DFT results

Q: What does r2SCAN give for B8O23PoSb8Sr24 in Amm2, No. 38?
A: The magnetization M is 0.00 μB per atom.

Task: estimate the r2SCAN result for Co4Ni15Ta in P4/mmm, No. 123 (remark: the magnetic order is undecided).
Answer: magnetization M 0.00 μB per atom

Q: What does r2SCAN+rVV10 give for CuRb2S4Ta in Fddd, No. 70?
A: The magnetization M is 0.00 μB per atom.

Task: estimate the HSE06 result for Cd4Se3Te in Pmm2, No. 25.
Answer: magnetization M 0.00 μB per atom

Q: What does r2SCAN+rVV10 give for CaTe3 in Cmcm, No. 63?
A: The magnetization M is 0.00 μB per atom.

Task: estimate the r2SCAN result for GaLaO5Sr2 in Fmmm, No. 69.
Answer: magnetization M 0.00 μB per atom

Task: estimate the r2SCAN result for Cd2Ga2O5 in R3m, No. 160.
Answer: magnetization M 0.00 μB per atom

Q: What does HSE06+D3 give for Bi3InS6 in R3m, No. 160?
A: The magnetization M is 0.00 μB per atom.

Task: estimate the r2SCAN result for Y4Se3S in R-3m.
Answer: magnetization M 0.00 μB per atom

Q: What does r2SCAN give for Sr2Y2O5 in C2/m?
A: The magnetization M is 0.00 μB per atom.

Q: What does HSE06 give for zinc-blende CdTe in F-43m?
A: The magnetization M is 0.00 μB per atom.

Q: What does r2SCANh give for CaLu2ZrN4 in Cmmm?
A: The magnetization M is 0.00 μB per atom.

Q: What does r2SCAN give for LiNaS in P4/nmm, No. 129?
A: The magnetization M is 0.00 μB per atom.

Q: What does r2SCANh give for Cu16Mo7O32Te in I222, No. 23?
A: The magnetization M is 0.00 μB per atom.

Task: estimate the r2SCAN result for Ag8Al8Cd15O32Ta in I-4, No. 82.
Answer: magnetization M 0.00 μB per atom

Q: What does r2SCAN+rVV10 give for Ta5Te2 in I4/mmm, No. 139?
A: The magnetization M is 0.00 μB per atom.

Q: What does r2SCAN+rVV10 give for Pd7Se2 in P2_1/c, No. 14?
A: The magnetization M is 0.00 μB per atom.

Task: estimate the r2SCAN+rVV10 result for Hg3BeS4 in Pmn21.
Answer: magnetization M 0.00 μB per atom

Q: What does r2SCANh give for O47SeSn8Ti16 in Cm, No. 8?
A: The magnetization M is 0.00 μB per atom.

Task: estimate the r2SCAN+rVV10 result for C6H5O4N2F in P21/c.
Answer: magnetization M 0.00 μB per atom

Task: estimate the HSE06+D3 result for Ga4HgP4Se in R3m, No. 160.
Answer: magnetization M 0.00 μB per atom

Task: estimate the r2SCAN result for AlTiZr in P6_3/mmc, No. 194.
Answer: magnetization M 0.26 μB per atom

Task: estimate the r2SCAN result for BiDy3O3 in C2/m, No. 12 (remark: 4f moments left out).
Answer: magnetization M 0.00 μB per atom

Q: What does r2SCAN+rVV10 give for BaLa2O5Pt in P4/mbm, No. 127?
A: The magnetization M is 0.00 μB per atom.